* tetragonal gadolinium molybdate: r2SCAN strain at the best match to Ge(001) that keeps its symmetry 7.9 %, strain at the best simple match to Ge(001) that keeps its symmetry 7.9 %, strain at the best simple match to Ge(001) 7.9 %
* Ga2CuAgSe4 (I-4): r2SCAN strain at the best match to Ge(001) that keeps its symmetry 1.9 %, smallest cell that fits Ge(001) within 2% 32 Å², strain at the best simple match to Ge(001) that keeps its symmetry 1.94 %, strain at the best simple match to Ge(001) 1.9 %